Calculated properties

compound, symmetry, theory, result
Gd3(BO3)2F3, C2/c, r2SCAN, "rms displacement at 298 K (Gd, a) 0.074 Å; rms displacement at 298 K (Gd, b) 0.067 Å; rms displacement at 298 K (Gd, c) 0.064 Å; rms displacement at 298 K (B, a) 0.077 Å; rms displacement at 298 K (B, b) 0.074 Å; rms displacement at 298 K (B, c) 0.065 Å"
Cu3Mo2O8(OH)2, P-1, r2SCAN, "rms displacement at 298 K (O, a) 0.119 Å; rms displacement at 298 K (O, b) 0.120 Å; rms displacement at 298 K (O, c) 0.116 Å; rms displacement at 298 K (H, a) 0.137 Å; rms displacement at 298 K (H, b) 0.186 Å; rms displacement at 298 K (H, c) 0.151 Å"
octalithium plumbate, R-3, r2SCAN, "rms displacement at 298 K (Li, c) 0.115 Å; rms displacement at 298 K (Li, perpendicular to c) 0.113 Å; rms displacement at 298 K (Pb, c) 0.061 Å; rms displacement at 298 K (Pb, perpendicular to c) 0.064 Å; rms displacement at 298 K (O, c) 0.086 Å; rms displacement at 298 K (O, perpendicular to c) 0.085 Å"
AgCuHgGeS4, I-4, r2SCAN, "rms displacement at 298 K (Ag, c) 0.181 Å; rms displacement at 298 K (Ag, perpendicular to c) 0.163 Å; rms displacement at 298 K (Cu, c) 0.136 Å; rms displacement at 298 K (Cu, perpendicular to c) 0.141 Å; rms displacement at 298 K (Hg, c) 0.175 Å; rms displacement at 298 K (Hg, perpendicular to c) 0.150 Å"
Dy3GaS6, Cmc2_1, r2SCAN, "rms displacement at 298 K (Dy, a) 0.084 Å; rms displacement at 298 K (Dy, b) 0.090 Å; rms displacement at 298 K (Dy, c) 0.084 Å; rms displacement at 298 K (Ga, a) 0.097 Å; rms displacement at 298 K (Ga, b) 0.090 Å; rms displacement at 298 K (Ga, c) 0.082 Å"
KSn(C2O4)F, P2_1/c, r2SCAN+rVV10, "rms displacement at 298 K (C, a) 0.145 Å; rms displacement at 298 K (C, b) 0.113 Å; rms displacement at 298 K (C, c) 0.116 Å; rms displacement at 298 K (O, a) 0.186 Å; rms displacement at 298 K (O, b) 0.124 Å; rms displacement at 298 K (O, c) 0.129 Å"
La2Cu2O2SeS, P4mm, r2SCAN, "rms displacement at 298 K (Se, c) 0.099 Å; rms displacement at 298 K (Se, perpendicular to c) 0.094 Å; rms displacement at 298 K (S, c) 0.098 Å; rms displacement at 298 K (S, perpendicular to c) 0.102 Å"
LaO2, P-1, r2SCAN, "rms displacement at 298 K (La, a) 0.077 Å; rms displacement at 298 K (La, b) 0.077 Å; rms displacement at 298 K (La, c) 0.083 Å; rms displacement at 298 K (O, a) 0.112 Å; rms displacement at 298 K (O, b) 0.104 Å; rms displacement at 298 K (O, c) 0.129 Å"
Mg6ZnMnO8, P4/mmm, r2SCAN+U, "rms displacement at 298 K (Mg, c) 0.066 Å; rms displacement at 298 K (Mg, perpendicular to c) 0.067 Å; rms displacement at 298 K (Zn, c) 0.062 Å; rms displacement at 298 K (Zn, perpendicular to c) 0.069 Å; rms displacement at 298 K (Mn, c) 0.065 Å; rms displacement at 298 K (Mn, perpendicular to c) 0.061 Å"
AgMn2InS4, I-42m, r2SCAN, "rms displacement at 298 K (Ag, c) 0.175 Å; rms displacement at 298 K (Ag, perpendicular to c) 0.169 Å; rms displacement at 298 K (Mn, c) 0.125 Å; rms displacement at 298 K (Mn, perpendicular to c) 0.124 Å; rms displacement at 298 K (In, c) 0.112 Å; rms displacement at 298 K (In, perpendicular to c) 0.120 Å"
ZnAlF5·2H2O, Imma, r2SCAN, "rms displacement at 298 K (F, a) 0.095 Å; rms displacement at 298 K (F, b) 0.112 Å; rms displacement at 298 K (F, c) 0.117 Å"
FeP4, C2221, r2SCAN, "rms displacement at 298 K (Fe, a) 0.051 Å; rms displacement at 298 K (Fe, b) 0.049 Å; rms displacement at 298 K (Fe, c) 0.052 Å; rms displacement at 298 K (P, a) 0.057 Å; rms displacement at 298 K (P, b) 0.061 Å; rms displacement at 298 K (P, c) 0.061 Å"
K3Au3As2, R-3m, r2SCAN+rVV10, "rms displacement at 298 K (K, c) 0.162 Å; rms displacement at 298 K (K, perpendicular to c) 0.170 Å; rms displacement at 298 K (Au, c) 0.154 Å; rms displacement at 298 K (Au, perpendicular to c) 0.134 Å; rms displacement at 298 K (As, c) 0.116 Å; rms displacement at 298 K (As, perpendicular to c) 0.137 Å"
Tl2CdSnTe4, I-42m, r2SCAN+rVV10, "rms displacement at 298 K (Te, c) 0.138 Å; rms displacement at 298 K (Te, perpendicular to c) 0.136 Å"
PbCuP2O7, P21/c, r2SCAN, "rms displacement at 298 K (P, a) 0.081 Å; rms displacement at 298 K (P, b) 0.071 Å; rms displacement at 298 K (P, c) 0.072 Å; rms displacement at 298 K (O, a) 0.107 Å; rms displacement at 298 K (O, b) 0.095 Å; rms displacement at 298 K (O, c) 0.097 Å"
MnIn4SnS8, R3m, r2SCAN, "rms displacement at 298 K (S, c) 0.106 Å; rms displacement at 298 K (S, perpendicular to c) 0.104 Å"
Na5Er4Si4O16F, I-4, r2SCAN, "rms displacement at 298 K (Na, c) 0.154 Å; rms displacement at 298 K (Na, perpendicular to c) 0.103 Å; rms displacement at 298 K (Er, c) 0.067 Å; rms displacement at 298 K (Er, perpendicular to c) 0.063 Å; rms displacement at 298 K (Si, c) 0.060 Å; rms displacement at 298 K (Si, perpendicular to c) 0.066 Å"
AsPO4, Pnma, r2SCAN+rVV10, "rms displacement at 298 K (O, a) 0.109 Å; rms displacement at 298 K (O, b) 0.105 Å; rms displacement at 298 K (O, c) 0.111 Å"
La2ZrO5, Pnma, r2SCAN, "rms displacement at 298 K (La, a) 0.104 Å; rms displacement at 298 K (La, b) 0.071 Å; rms displacement at 298 K (La, c) 0.087 Å; rms displacement at 298 K (Zr, a) 0.070 Å; rms displacement at 298 K (Zr, b) 0.055 Å; rms displacement at 298 K (Zr, c) 0.067 Å"
RbCrV2O7, P2/c, r2SCAN+U, "rms displacement at 298 K (V, a) 0.077 Å; rms displacement at 298 K (V, b) 0.069 Å; rms displacement at 298 K (V, c) 0.066 Å; rms displacement at 298 K (O, a) 0.095 Å; rms displacement at 298 K (O, b) 0.083 Å; rms displacement at 298 K (O, c) 0.086 Å"
Ga7AlO12, P-1, r2SCAN, "rms displacement at 298 K (Ga, a) 0.063 Å; rms displacement at 298 K (Ga, b) 0.063 Å; rms displacement at 298 K (Ga, c) 0.062 Å; rms displacement at 298 K (Al, a) 0.061 Å; rms displacement at 298 K (Al, b) 0.062 Å; rms displacement at 298 K (Al, c) 0.063 Å"
NaYMgWO6, P2_1, r2SCAN, "rms displacement at 298 K (Na, a) 0.107 Å; rms displacement at 298 K (Na, b) 0.115 Å; rms displacement at 298 K (Na, c) 0.114 Å; rms displacement at 298 K (Y, a) 0.068 Å; rms displacement at 298 K (Y, b) 0.065 Å; rms displacement at 298 K (Y, c) 0.068 Å"
ZnMnTi2O6, R3, r2SCAN+U, "rms displacement at 298 K (Zn, c) 0.089 Å; rms displacement at 298 K (Zn, perpendicular to c) 0.079 Å; rms displacement at 298 K (Mn, c) 0.078 Å; rms displacement at 298 K (Mn, perpendicular to c) 0.075 Å; rms displacement at 298 K (Ti, c) 0.069 Å; rms displacement at 298 K (Ti, perpendicular to c) 0.065 Å"
BiCuP2Se6, R-3, r2SCAN+rVV10, "rms displacement at 298 K (Se, c) 0.185 Å; rms displacement at 298 K (Se, perpendicular to c) 0.121 Å"